crystal	space group	system	theory	remark	result
trigonal Nb2MoSe4Te2	P3m1	-	r2SCAN+rVV10	-	N(E) within ~0.2 eV of EF 0.755 states/eV per atom
orthorhombic Sr4Zn3Si	Pmm2	-	DFT (PBEsol)	-	N(E) within ~0.2 eV of EF 0.755 states/eV per atom
Ti3MoSi4	Pm	-4.5% biaxial strain in the (001) plane	OFR2	-	N(E) within ~0.2 eV of EF 0.579 states/eV per atom
orthorhombic In2GaS	Cmcm	-3% biaxial strain in the (010) plane, other dimensions held	DFT (PBEsol)	-	N(E) within ~0.2 eV of EF 0.347 states/eV per atom; mean in-plane stress σ∥ (positive = tensile) -4.219 GPa
cubic PtCuGaZn	F-43m	on the lattice of PtCuGaAl	HSE06 hybrid DFT	-	N(E) within ~0.2 eV of EF 0.230 states/eV per atom; ⟨vF⟩ 13.72 10⁵ m/s
hexagonal Hf3Zr3CoBi2	P-62m	-0.5% biaxial strain in the (0001) plane	r2SCAN meta-GGA	-	N(E) within ~0.2 eV of EF 0.698 states/eV per atom; strain energy Es 0.740 meV per atom; mean in-plane stress σ∥ (positive = tensile) -1.053 GPa
tetragonal HfTiN	P4/nmm	on the lattice of HfCrN	HSE06 hybrid DFT	-	N(E) within ~0.2 eV of EF 0.456 states/eV per atom; second-order elastic constant C11 493.0 GPa; second-order elastic constant C12 349.3 GPa; second-order elastic constant C13 248.5 GPa; second-order elastic constant C44 171.2 GPa
trigonal Co2Pt	P-3m1	+2% biaxial strain in the (0001) plane	WC	-	N(E) within ~0.2 eV of EF 0.912 states/eV per atom; ⟨vF⟩ 3.796 10⁵ m/s; spin polarisation near the Fermi level -60.07 %; maximum local spin moment 1.816 μ_B; orbital magnetic moment of the most magnetic element 0.107 μ_B; strain energy Es 14.84 meV per atom
tetragonal U3Si2Ge2	I4/mmm	-	HLE17	-	N(E) within ~0.2 eV of EF 1.765 states/eV per atom
tetragonal KNi2Te2	I4/mmm	-	HSE06 hybrid DFT	doubtful: it relaxed to a cell whose proportions differ from the given one's by over 8%	N(E) within ~0.2 eV of EF 0.583 states/eV per atom
orthorhombic HfMoZr2Si4	Pmmm	on the lattice of HfMoW2Si4	r2SCAN meta-GGA	-	N(E) within ~0.2 eV of EF 0.443 states/eV per atom
Zr3ReAl3Si2	P-62m	-	M06-SX	-	N(E) within ~0.2 eV of EF 0.343 states/eV per atom
hexagonal ZrCoGe	P63/mmc	-	DFT-LDA	-	N(E) within ~0.2 eV of EF 0.866 states/eV per atom
orthorhombic TaV2Si6	C222	at 2.5 GPa	DFT (PBEsol)	-	N(E) within ~0.2 eV of EF 0.488 states/eV per atom
hexagonal CoAl6Ge2	P-6	-4.5% uniaxial strain along [11-20]	SCAN	-	N(E) within ~0.2 eV of EF 0.369 states/eV per atom
monoclinic RuRhCo4	C2/m	-	BEEF-vdW	-	N(E) within ~0.2 eV of EF 1.377 states/eV per atom; spin polarisation near the Fermi level -46.10 %; maximum local spin moment 1.906 μ_B
hexagonal CaMnPH	P63mc	on the lattice of CaCdPH	WC	-	N(E) within ~0.2 eV of EF 0.396 states/eV per atom; spin polarisation near the Fermi level -45.44 %; maximum local spin moment 4.182 μ_B
tetragonal Nb3MnFe2	P4/mmm	-	AM05	doubtful	N(E) within ~0.2 eV of EF 0.736 states/eV per atom; maximum local spin moment 1.079 μ_B
tetragonal TiNi6Si	P4/mmm	-	WC	-	N(E) within ~0.2 eV of EF 0.420 states/eV per atom
1T-TiS2	P-3m1	+4.5% shear strain between [1-100] and [11-20]	rev-vdW-DF2	-	N(E) within ~0.2 eV of EF 0.183 states/eV per atom; ⟨vF⟩ 3.030 10⁵ m/s; strain energy Es 6.676 meV per atom; shear component of the stress tensor 2.568 GPa
orthorhombic Y4Sb3Se	Pmm2	-	DFT (PBEsol)	-	N(E) within ~0.2 eV of EF 0.351 states/eV per atom
monoclinic GaSb	P2/m	on the lattice of GaBi	DFT (PBEsol)	-	N(E) within ~0.2 eV of EF 0.493 states/eV per atom; ⟨vF⟩ 9.589 10⁵ m/s
cubic Fe7InN2	Fm-3m	+1.5% biaxial strain in the (001) plane, other dimensions held	DFT (PBEsol)	-	N(E) within ~0.2 eV of EF 1.231 states/eV per atom; spin polarisation near the Fermi level -43.76 %; maximum local spin moment 3.012 μ_B; strain energy Es 4.612 meV per atom
orthorhombic CrFeH	Pmma	+0.75% biaxial strain in the (100) plane	r2SCAN meta-GGA	-	N(E) within ~0.2 eV of EF 0.735 states/eV per atom; strain energy Es 1.592 meV per atom; mean in-plane stress σ∥ (positive = tensile) 4.380 GPa
monoclinic TiPdAu6	C2/m	-	DFT (PBEsol)	-	N(E) within ~0.2 eV of EF 0.596 states/eV per atom
cubic ordered NiSi0.5Ge0.5	Fm-3m	at 8 GPa	rev-vdW-DF2	-	N(E) within ~0.2 eV of EF 0.403 states/eV per atom; ⟨vF⟩ 6.398 10⁵ m/s
hexagonal Ru3Ge	P63/mmc	on the lattice of Fe3Ge	PBEsol+SOC	-	N(E) within ~0.2 eV of EF 1.462 states/eV per atom
hexagonal Ti2PtCuAl2	P-6m2	-0.8% uniaxial strain along [1-100]	DFT (PBEsol)	-	N(E) within ~0.2 eV of EF 0.835 states/eV per atom; strain energy Es 0.653 meV per atom; uniaxial stress (tension positive) -1.693 GPa
VZr2S3Se3	R3	-	PBEsol+SOC	-	N(E) within ~0.2 eV of EF 0.524 states/eV per atom; maximum local spin moment 1.131 μ_B; largest single-atom μ_orb (magnitude) 0.024 μ_B
orthorhombic Nb4CN3	Cmmm	-	MS0	-	N(E) within ~0.2 eV of EF 0.359 states/eV per atom
cubic Rb2TaBr6	Fm-3m	-	WC	-	N(E) within ~0.2 eV of EF 0.889 states/eV per atom; G_Hill 8.20 GPa; isotropic Young's modulus in the Voigt–Reuss–Hill (VRH) scheme 20.86 GPa; second-order elastic constant C11 22.42 GPa; second-order elastic constant C12 11.63 GPa; second-order elastic constant C44 10.86 GPa
orthorhombic LiO3	Imm2	+1.2% shear strain between [010] and [100]	MS0	-	N(E) within ~0.2 eV of EF 0.199 states/eV per atom; ⟨vF⟩ 3.372 10⁵ m/s; strain energy Es 0.142 meV per atom; shear component of the stress tensor 0.351 GPa